First-principles data

Calculations on SSeTi [P3m1] with LDA yield a density of states within about 0.2 eV of the Fermi level of 0.268 states/eV per atom and a mean Fermi velocity of 3.702 10⁵ m/s.